DFT results

Compound & Space group & Theory & Result \\
\hline
MgZnO2 & Pmn21 & rigid-ion Morse (force field) & shear modulus (Hill average) 34.21 GPa; Young's modulus (Hill average) 94.57 GPa \\
Hf₂NbTi₃C₆ & C2/m, no. 12 & MACE-MPA-0 (machine-learned potential) & shear modulus (Hill average) 189.7 GPa; Young's modulus (Hill average) 458.4 GPa; Poisson's ratio (Hill average) 0.208; longitudinal speed of sound in a polycrystal 7.921 km/s; transverse speed of sound in a polycrystal 4.809 km/s; elastic Debye temperature 706.5 K \\
Hg₂ZnSTe₂ & P3m1, no. 156 & MACE-MPA-0+D3(BJ) (machine-learned potential) & shear modulus (Hill average) 8.46 GPa; Young's modulus (Hill average) 23.77 GPa; elastic constant C11 52.41 GPa; elastic constant C12 39.83 GPa; elastic constant C13 27.78 GPa; elastic constant C33 78.35 GPa \\
TiIrNi₂Si₈ & Cmmm, no. 65 & PET-OMat-S (machine-learned potential) & shear modulus (Hill average) 60.62 GPa; Young's modulus (Hill average) 158.9 GPa \\
GdY2N3 & P-3m1 & GGA-PBEsol & shear modulus (Hill average) 122.5 GPa; Young's modulus (Hill average) 295.6 GPa; elastic constant C11 330.1 GPa; elastic constant C12 84.61 GPa; elastic constant C13 87.80 GPa; elastic constant C33 328.0 GPa \\
ErZrC4 & Pmmm & PET-OMat-S (machine-learned potential) & shear modulus (Hill average) 49.25 GPa; Young's modulus (Hill average) 133.8 GPa; Poisson's ratio (Hill average) 0.359; longitudinal speed of sound in a polycrystal 5.247 km/s; transverse speed of sound in a polycrystal 2.461 km/s; elastic Debye temperature 377.4 K \\
gallium phosphate (GaPO₄) & I4̄, no. 82 & MACE-MPA-0 (machine-learned potential) & shear modulus (Hill average) 20.73 GPa; Young's modulus (Hill average) 48.22 GPa; elastic constant C11 59.95 GPa; elastic constant C12 -12.17 GPa; elastic constant C13 18.20 GPa; elastic constant C33 53.28 GPa \\
Ta3NbC4 & Cmmm & MACE-MPA-0 (machine-learned potential) & shear modulus (Hill average) 207.2 GPa; Young's modulus (Hill average) 524.6 GPa \\